Calculated properties

With DFT-r2SCAN, we obtain for Ge on C's site next to O on C's site in C (Fd-3m) a lowest energy found at a separation of 2.52 Å relative to the nearest-neighbor pair (charge state +2) of 1.74 eV, a lowest energy found at a separation of 2.95 Å relative to the nearest-neighbor pair (charge state +2) of 1.64 eV and a lowest energy found at a separation of 3.56 Å relative to the nearest-neighbor pair (charge state +2) of 1.93 eV.
With DFT-r2SCAN, we obtain for a vacancy of C next to a vacancy of C in 4H-SiC (P63mc) a lowest energy found at a separation of 4.35 Å relative to the nearest-neighbor pair (charge state 0) of 1.72 eV and a lowest energy found at a separation of 4.36 Å relative to the nearest-neighbor pair (charge state 0) of 1.79 eV.